Calculated properties

Ta_4/β-Si3N4(10-10) with surface NH2 and NH densities of 4.5 and 4.5 nm⁻², respectively was studied in r2SCAN+rVV10 (remark: this method missed its lab check; reactions weren't searched for, so a lower one may exist), where its energy of the surface-bond-breaking configuration relative to the lowest-energy intact configuration equals -1.94 eV. Al3Nb [#139] (D0₂₂, compression along [001] with every stress except the axial one relaxed) was studied in r²SCAN, where its ε_trans along [100] at ε_axial = −0.8% equals 0.1 %, its ε_trans along [100] at ε_axial = −2% equals 0.3 %, its ε_trans along [100] at ε_axial = −4% equals 0.7 %, its ε_trans along [100] at ε_axial = −6% equals 1.1 %, its ε_trans along [100] at ε_axial = −8% equals 1.6 % and its ε_trans along [100] at ε_axial = −10% equals 2.3 %. Within LC-ωPBE-D3(BJ)/SMD//B3LYP-D4, the aqueous-phase water attack that cleaves the Si-O bond of a low-k carbon-doped oxide model (the Si(CH3)(OH)2-OH cluster) (+3 explicit H2O, pure H2O, associative) (remark: this method missed its lab check) is found to have a reactant-complex free energy at 25 °C, referenced to the free reactants of 15.3 kJ mol⁻¹, a ΔG(INT) vs. separated reactants (adduct, 25 °C) of 116.1 kJ mol⁻¹ and a Gibbs energy ΔG of the post-reactive complex relative to the reactants at infinite separation (25 °C) of 14.8 kJ mol⁻¹. An ordered monolayer of the carboxylic acid C9H18O2 (R-COOH → RCOO* + ½ H2, R = octyl) on (110) face of bare copper (molecules packed at 3.72 per nm², 1 to a cell) was studied in optB88-vdW on rev-vdW-DF2 geometries (remark: not checked against measurements; a thicker slab binds a little more weakly), where its energy change per molecule on reaction of the gas with the uncoated surface (negative if energy is released) equals -2.08 eV.